Simulation summary

compound, space group, functional, "plasma frequency anisotropy ω_p,max/ω_p,mid"
Sr3Ge3H2, C2/m, r2SCAN+rVV10, 6.9
CsP2, P21/m, r2SCAN, 8.7
CsMo4S8, P-1, r2SCAN+rVV10, 5.1
KMo3Se9, P1, r2SCAN+rVV10, 5.1